Formula	Symmetry	Method	Remark	Energy of mixing from Ba2PdAg3Ga4 and Sr2PdAg3Ga4 in the P-4m2 structure [meV/atom]
BaSr3Pd2Ag6Ga8	Fmm2	HSE06	doubtful: the cell and its end members may not have kept one structure	-2.546